Calculated properties

When a (101)-oriented surface of Sr₃TiRuO₇ [I4mm, No. 107] (O-terminated, with Sr, O and TiO beneath) is calculated with r2SCAN, the vacuum work function is 3.73 eV.